First-principles data

When CsGe in C2/c (temperature: 300) is calculated with Boltzmann equation in PET-MAD, on a structure that the potential relaxed and DFT didn't, the share of the lattice thermal conductivity that is tunnelling between modes at 300 K by the Boltzmann equation in a learned potential is 42.34 %, the share of the heat-carrying phonons' scattering that is by four-phonon collisions at 300 K by the Boltzmann equation in a learned potential is 18.5 %, the free path beyond which half of the heat is carried at 300 K by the Boltzmann equation in a learned potential is 5.3 nm, the lattice thermal conductivity along a at 300 K by the Boltzmann equation in a learned potential is 0.24 W/(m K), the lattice thermal conductivity along b at 300 K by the Boltzmann equation in a learned potential is 0.22 W/(m K) and the lattice thermal conductivity along c at 300 K by the Boltzmann equation in a learned potential is 0.23 W/(m K).
When Bi1 Na1 Ni2 Sb2 Zr2 in P3m1 (temperature: 300) is calculated with Boltzmann equation in PET-MAD, on a structure that the potential relaxed and DFT didn't, the share of the lattice thermal conductivity that is tunnelling between modes at 300 K by the Boltzmann equation in a learned potential is 3.00 %, the share of the heat-carrying phonons' scattering that is by four-phonon collisions at 300 K by the Boltzmann equation in a learned potential is 6.0 %, the free path beyond which half of the heat is carried at 300 K by the Boltzmann equation in a learned potential is 18.6 nm, the lattice thermal conductivity along a at 300 K by the Boltzmann equation in a learned potential is 3.79 W/(m K), the lattice thermal conductivity along b at 300 K by the Boltzmann equation in a learned potential is 3.79 W/(m K) and the lattice thermal conductivity along c at 300 K by the Boltzmann equation in a learned potential is 0.61 W/(m K).
When Al1 Ge2 P1 in Pmm2 (temperature: 300) is calculated with Boltzmann equation in PET-MAD, on a structure that the potential relaxed and DFT didn't, the share of the lattice thermal conductivity that is tunnelling between modes at 300 K by the Boltzmann equation in a learned potential is 1.25 %, the share of the heat-carrying phonons' scattering that is by four-phonon collisions at 300 K by the Boltzmann equation in a learned potential is 7.5 %, the free path beyond which half of the heat is carried at 300 K by the Boltzmann equation in a learned potential is 115.9 nm, the lattice thermal conductivity along a at 300 K by the Boltzmann equation in a learned potential is 30.56 W/(m K), the lattice thermal conductivity along b at 300 K by the Boltzmann equation in a learned potential is 15.73 W/(m K) and the lattice thermal conductivity along c at 300 K by the Boltzmann equation in a learned potential is 21.78 W/(m K).
We ran Boltzmann equation in PET-MAD, on a structure that the potential relaxed and DFT didn't on indium(III) antimonide in F-43m (temperature: 300) and found that its share of the lattice thermal conductivity that is tunnelling between modes at 300 K by the Boltzmann equation in a learned potential is 1.15 %, its share of the heat-carrying phonons' scattering that is by four-phonon collisions at 300 K by the Boltzmann equation in a learned potential is 19.7 %, its free path beyond which half of the heat is carried at 300 K by the Boltzmann equation in a learned potential is 316.8 nm, its lattice thermal conductivity along a at 300 K by the Boltzmann equation in a learned potential is 16.64 W/(m K), its lattice thermal conductivity along b at 300 K by the Boltzmann equation in a learned potential is 16.64 W/(m K) and its lattice thermal conductivity along c at 300 K by the Boltzmann equation in a learned potential is 16.64 W/(m K). Experimentally, InSb (F-43m) has a thermal conductivity of 0.166 W/(cm K) (300 K, lattice part) and a thermal conductivity of 15.5 W/(m K) (lattice part).
We ran Boltzmann equation in PET-MAD, on a structure that the potential relaxed and DFT didn't on Ca1 O2 Sr1 in R-3m (temperature: 300) and found that its share of the lattice thermal conductivity that is tunnelling between modes at 300 K by the Boltzmann equation in a learned potential is 2.78 %, its share of the heat-carrying phonons' scattering that is by four-phonon collisions at 300 K by the Boltzmann equation in a learned potential is 7.7 %, its free path beyond which half of the heat is carried at 300 K by the Boltzmann equation in a learned potential is 27.0 nm, its lattice thermal conductivity along a at 300 K by the Boltzmann equation in a learned potential is 8.35 W/(m K), its lattice thermal conductivity along b at 300 K by the Boltzmann equation in a learned potential is 8.35 W/(m K) and its lattice thermal conductivity along c at 300 K by the Boltzmann equation in a learned potential is 7.80 W/(m K).
We ran Boltzmann equation in PET-MAD, on a structure that the potential relaxed and DFT didn't on Cs4 In1 Nb1 P4 in P21212 (temperature: 300) and found that its share of the lattice thermal conductivity that is tunnelling between modes at 300 K by the Boltzmann equation in a learned potential is 20.61 %, its share of the heat-carrying phonons' scattering that is by four-phonon collisions at 300 K by the Boltzmann equation in a learned potential is 10.7 %, its free path beyond which half of the heat is carried at 300 K by the Boltzmann equation in a learned potential is 4.2 nm, its lattice thermal conductivity along a at 300 K by the Boltzmann equation in a learned potential is 0.38 W/(m K), its lattice thermal conductivity along b at 300 K by the Boltzmann equation in a learned potential is 0.27 W/(m K) and its lattice thermal conductivity along c at 300 K by the Boltzmann equation in a learned potential is 1.05 W/(m K).
When Mg1 Sb2 Si1 in I-42d (temperature: 300) is calculated with Boltzmann equation in PET-MAD, on a structure that the potential relaxed and DFT didn't, the share of the lattice thermal conductivity that is tunnelling between modes at 300 K by the Boltzmann equation in a learned potential is 0.80 %, the share of the heat-carrying phonons' scattering that is by four-phonon collisions at 300 K by the Boltzmann equation in a learned potential is 13.7 %, the free path beyond which half of the heat is carried at 300 K by the Boltzmann equation in a learned potential is 162.7 nm, the lattice thermal conductivity along a at 300 K by the Boltzmann equation in a learned potential is 10.08 W/(m K), the lattice thermal conductivity along b at 300 K by the Boltzmann equation in a learned potential is 10.08 W/(m K) and the lattice thermal conductivity along c at 300 K by the Boltzmann equation in a learned potential is 11.24 W/(m K).
We ran Boltzmann equation in PET-MAD, on a structure that the potential relaxed and DFT didn't on La2GeBr2 in R-3m (temperature: 300) and found that its share of the lattice thermal conductivity that is tunnelling between modes at 300 K by the Boltzmann equation in a learned potential is 2.00 %, its share of the heat-carrying phonons' scattering that is by four-phonon collisions at 300 K by the Boltzmann equation in a learned potential is 8.0 %, its free path beyond which half of the heat is carried at 300 K by the Boltzmann equation in a learned potential is 23.9 nm, its lattice thermal conductivity along a at 300 K by the Boltzmann equation in a learned potential is 3.72 W/(m K), its lattice thermal conductivity along b at 300 K by the Boltzmann equation in a learned potential is 3.72 W/(m K) and its lattice thermal conductivity along c at 300 K by the Boltzmann equation in a learned potential is 0.27 W/(m K).